As₄S₅ in P2₁/m, no. 11 / r2SCAN+D4 / shear modulus 8 GPa / E-modulus 19 GPa
N₂V₃ in R3̄c, no. 167 / r²SCAN / shear modulus 137 GPa / E-modulus 356 GPa
Ag₈S₈Sn₃Te₄W in Cm, no. 8 / r2SCAN+rVV10 / shear modulus 12 GPa / E-modulus 33 GPa
KSrNb2O6 in Fm-3m / r²SCAN / shear modulus 111 GPa / E-modulus 281 GPa